transition-state theory on HSE06-D3(BJ)//r2SCAN+rVV10 gives the reaction O-H* + Ru(dmpd)2 → O-Ru(dmpd)* + Hdmpd (Ru(dmpd)2 = bis(2,4-dimethylpentadienyl)ruthenium) at a full inhibitor layer of acetic acid (bound by AcOH + OH* → C2H3O2* + H2O; 3.4 per nm²) on amorphous SiO2 with 4.1 OH per 100 Å² of surface (lateral cell area 1.45 nm², under 10 Pa of gas) (remark: not checked against measurements; from a constrained structure, not a true saddle; one patch of a glass that a learned potential made; the slab has a lower form; with estimated vibrations) a log10 of the net rate per site in s⁻¹, ignoring competing reactions (150 °C) of -14.5, a log10 of the net rate per site in s⁻¹, ignoring competing reactions (250 °C) of -12.0 and a log10 of the net rate per site in s⁻¹, ignoring competing reactions (350 °C) of -10.3.
transition-state theory on ωB97M-V//r2SCAN+rVV10 predicts that the reaction MoOCl3* + H2 → MoHCl3(OH)* (with further changes of bonds) on amorphous HfO2 slab (OH density 6.7 nm⁻²) after MoOCl4 → MoOCl3(ads) + Cl(ads) (lateral cell area 1.19 nm², under 10 Pa of gas) (remark: not checked against measurements; one patch of a glass that a learned potential made; other bonds change too; the precursor's own reaction is doubtful; the product can fall back, so it assumes a further step that takes 1 s; the reference surface relaxed to a lower form; with estimated vibrations) has a log10 of the net rate per site in s⁻¹, ignoring competing reactions (150 °C) of -21.5, a log10 of the net rate per site in s⁻¹, ignoring competing reactions (250 °C) of -16.9, a log10 of the net rate per site in s⁻¹, ignoring competing reactions (350 °C) of -13.8 and a log10 of the net rate per site in s⁻¹, ignoring competing reactions (450 °C) of -11.8.
transition-state theory on r2SCAN+rVV10 gives the reaction MoCl5 → MoCl5* (between the inhibitors) at a full inhibitor layer of aniline (bound by aniline → C6H6N* + ½ H2; 4.5 per nm²) on bare TiN(100) (1.78 nm² cell, gas at 10 Pa) (remark: not checked against measurements; from a constrained structure, not a true saddle; its electronic state is in doubt; the adsorbed precursor is ionized, so this holds only at about one per cell; the product can fall back, so it assumes a further step that takes 1 s; the top may be a constrained point on the way into the layer; with estimated vibrations) a log10 of the net rate per site in s⁻¹, ignoring competing reactions (250 °C) of -2.2, a log10 of the net rate per site in s⁻¹, ignoring competing reactions (400 °C) of -2.1 and a log10 of the net rate per site in s⁻¹, ignoring competing reactions (550 °C) of -4.2.
transition-state theory on optB88-vdW//r2SCAN+rVV10 gives the reaction Ru(dmbd)(CO)3 → C9H9O3Ru* + H* (by C-H scission; Ru(dmbd)(CO)3 = tricarbonyl(2,3-dimethylbutadiene)ruthenium) at a full inhibitor layer of acetic acid (bound by AcOH → C2H3O2* + ½ H2; 7.6 per nm²) on clean Ru(0001) (lateral cell area 1.57 nm², under 10 Pa of gas) (remark: not checked against measurements; from a constrained structure, not a true saddle; the final products' energy is unknown; the inhibitors move aside, over an unknown barrier; with estimated vibrations) a log10 of the net rate per site in s⁻¹, ignoring competing reactions (150 °C) of -60.4, a log10 of the net rate per site in s⁻¹, ignoring competing reactions (250 °C) of -49.4 and a log10 of the net rate per site in s⁻¹, ignoring competing reactions (350 °C) of -41.9.